First-principles data

According to ωB97M-V//r²SCAN+rVV10, the reaction aniline → NHPh* + H* (by N-H scission, opening one of the surface's Si-O bonds) on α-cristobalite SiO2(101) with 4.9 single silanols per nm² (1.63 nm² cell) (remark: r2SCAN+rVV10 missed its lab check on barriers) has an activation barrier (from the adsorbed state) of 2.17 eV and a transition-state energy (relative to the separated reactants) of 1.32 eV.
At the r²SCAN+rVV10 level, the etch step (*Si)3Si(NH2) + HCl(g) → (*Si)2SiCl(NH2) + *SiH (HCl breaking the Si-Si back bond) on hydrogen-terminated silicon (111) with one Si-H bond per top-layer atom (in-plane cell area of 1.15 nm²) (remark: this method missed its lab check on barriers; a lower path may exist) shows an activation barrier (from the adsorbed state) of 1.65 eV, a transition-state energy (relative to the separated reactants) of 1.28 eV and a reverse barrier of 1.24 eV.
According to optB88-vdW//r²SCAN+rVV10, the reaction N-H* + CoCp(CO)2 → N-Co(CO)2* + CpH (CoCp(CO)2 = dicarbonyl(cyclopentadienyl)cobalt) on a-Si3N4 with 4.3 NH2/nm² and 4.3 NH/nm² (supercell area of 1.16 nm²) (remark: r2SCAN+rVV10 missed its lab check on barriers; its edge-sharing tetrahedra may be unusually reactive; one patch of a glass that a learned potential made; the slab has a lower form) has an activation barrier (from the adsorbed state) of 1.63 eV and a transition-state energy (relative to the separated reactants) of 0.81 eV.
According to HSE06-D3(BJ)//r²SCAN+rVV10 with a CCSD(T) cluster correction, the reaction SbH3(g) → SbH2* + H* (dissociative adsorption) at the two atoms of one dimer (bare Ge and bare Ge) on otherwise H-covered Si(001)-2×1 (2.36 nm² cell) (remark: r2SCAN+rVV10 missed its lab check on barriers) has an activation barrier (from the adsorbed state) of 0.63 eV, a transition-state energy (relative to the separated reactants) of -0.20 eV and a reverse barrier of 2.13 eV.